Calculated properties

crystal & symmetry & functional & result \\
\hline
AuPd2NiBa6 & R3 & r²SCAN & electrons per atom (filled shells, Ba 5p) 6.0; band centre from the Fermi level (filled shells, Ba 5p) -14.12 eV; electrons per atom (filled shells, Ni 3d) 9.2; band centre from the Fermi level (filled shells, Ni 3d) -1.21 eV; electrons per atom (filled shells, Pd 4d) 9.7; band centre from the Fermi level (filled shells, Pd 4d) -2.71 eV \\
GaPSe2S2 & C2 & r2SCAN+rVV10 & electrons per atom (filled shells, Ga 4s) 1.0; band centre from the valence band top (filled shells, Ga 4s) -7.50 eV; electrons per atom (filled shells, Ga 4p) 1.7; electrons per atom (filled shells, P 3p) 2.9; electrons per atom (filled shells, Se 4p) 4.3; band centre from the valence band top (filled shells, Se 4p) -2.30 eV \\
ZnCuV & I4mm & r²SCAN & formation energy -0.06 eV per atom \\
TiLaSrO4 & Aem2 & r2SCAN+U & net magnetic moment 0.14 μB per atom \\
MgCdPdO4 & Imma & r²SCAN & nearest neighbours (Pd–O) 2.01 Å; nearest neighbours (Mg–O) 2.05 Å; nearest neighbours (Cd–O) 2.10 Å \\
PtIrRhFe & Pmmm & r²SCAN & net magnetic moment 0.00 μB per atom \\
AlAu2Sc & Fm-3m & r²SCAN & volume 17.6 Å³ per atom \\
TlMn3B4O12 & C2 & r2SCAN+U shifted to the HSE06 gap & refractive index at long wavelengths 2.10; electronic permittivity 4.41; refractive index at 589 nm 2.26; birefringence at long wavelengths 0.285; birefringence at 589 nm 0.325; onset of direct absorption at 1 per μm 2.37 eV \\
TaNb2Ir & P42/mmc & r²SCAN & bulk modulus 242 GPa \\
Cs3Ce3ThSe8 & R-3m & r2SCAN+rVV10 & sizes of spin moments (with spin-orbit coupling, Ce) 1.00 μB; net spin moment (with spin-orbit coupling) 0.99 μB per formula unit \\
Ga12Zn6Ba & R-3m & r²SCAN & reflectance (450 nm) 79 %; reflectance (550 nm) 82 %; reflectance (633 nm) 83 %; reflectance (650 nm) 83 % \\
Mg3PN & Pm-3m & r²SCAN & volume 14.3 Å³ per atom \\
PtCdPb2O6 & Cmmm & r²SCAN & reflectance (450 nm) 21 %; reflectance (550 nm) 21 %; reflectance (633 nm) 22 %; reflectance (650 nm) 22 % \\
Nb10Ge7 & P-31m & r²SCAN & permittivity at 633 nm (ε1) 0.70; permittivity at 633 nm (ε2) 21 \\
Au4LaGe & Cmcm & r²SCAN & electrons per atom (filled shells, La 5d) 2.1; band centre from the Fermi level (filled shells, La 5d) -3.24 eV; electrons per atom (filled shells, La 4f) 0.2; band centre from the Fermi level (filled shells, La 4f) -2.59 eV; electrons per atom (filled shells, Au 5d) 9.6; band centre from the Fermi level (filled shells, Au 5d) -4.65 eV \\
NiErP & P63/mmc & r²SCAN & interband ε2 (3 eV) 6.1; interband ε2 (5 eV) 8.8 \\
MnZn3O4 & I-42m & r2SCAN+U & calculated least direct gap 0.74 eV \\
K3CsSb2O5 & Cm & r²SCAN & electron density of states mass 3.7 m_e; effective density of conduction states at 300 K 1.8e+20 per cm³; distance to the next conduction band 0.06 eV; hole mass 3.5 m_e; hole density of states mass 4.6 m_e; effective density of valence states at 300 K 2.4e+20 per cm³ \\
K2LiLuAs2 & Ibam & HSE & calculated least direct gap 2.01 eV; calculated band gap with spin-orbit coupling 1.98 eV \\
KAsF6 & R-3 & r²SCAN & mean Bader basin volume (K) 19.3 Å³; mean Bader basin volume (As) 5.0 Å³; mean Bader basin volume (F) 14.3 Å³ \\
Y2LaTl3Te6 & C2/m & r2SCAN + SOC & valence spin splitting 0.00 meV; valence spin splitting coefficient α 0.00 eV Å; conduction spin splitting 0.00 meV; conduction spin splitting coefficient α 0.00 eV Å \\
Ir2Sn3 & C2/c & r²SCAN & states at the Fermi level per eV per atom of its element (Ir 5d) 0.36; states at the Fermi level per eV per atom of its element (Sn 5s) 0.037; states at the Fermi level per eV per atom of its element (Sn 5p) 0.25 \\
K2TlDyI6 & R3 & r2SCAN+rVV10 shifted to the HSE06 gap & refractive index at long wavelengths 1.95; electronic permittivity 3.81; refractive index at 589 nm 2.03; birefringence at long wavelengths 0.014; birefringence at 589 nm 0.014; Abbe number 16 \\
LiBi4Nb3O14 & C2/c & r²SCAN & formation energy -2.20 eV per atom \\
Zn16PtY2 & R3m & r²SCAN & colour CIELAB (L*) 79; colour CIELAB (a*) 2; colour CIELAB (b*) -3; colour CIELAB (C*) 3 \\
Ba2Zn4Al3Sn & P-4m2 & r²SCAN & permittivity at 633 nm (ε1) -3.7; permittivity at 633 nm (ε2) 22 \\
IrRhTaMg & F-43m & r²SCAN & plasma frequency 4.57 eV; rms Fermi velocity 4.06 ×10⁵ m/s; resistivity times mean free path 10.2 ×10⁻¹⁶ Ω m² \\
Cd2TeSe & R3m & r2SCAN+rVV10 & electrons per atom (filled shells, Cd 4d) 10; band centre from the valence band top (filled shells, Cd 4d) -8.34 eV; electrons per atom (filled shells, Te 5s) 1.9; band centre from the valence band top (filled shells, Te 5s) -10.79 eV; electrons per atom (filled shells, Te 5p) 5.1; band centre from the valence band top (filled shells, Te 5p) -1.99 eV \\
Sn2Rb2Ge2O7 & P-3m1 & r²SCAN & electrons per atom (filled shells, Rb 4p) 6.0; band centre from the valence band top (filled shells, Rb 4p) -9.68 eV; electrons per atom (filled shells, Sn 5s) 1.5; band centre from the valence band top (filled shells, Sn 5s) -3.92 eV; electrons per atom (filled shells, Sn 5p) 1.3; band centre from the valence band top (filled shells, Sn 5p) -2.66 eV \\
MgSiS3 & P21/m & HSE & calculated band gap 3.01 eV \\
Fe2Co3Zn & Cmmm & r²SCAN & width of hyperbolic range 0.00 eV; mean interband ε2 from 800 to 2500 nm 22 \\
Nb2HfTe4Se2 & P3m1 & r2SCAN+rVV10 & states at the Fermi level 0.23 per eV per atom \\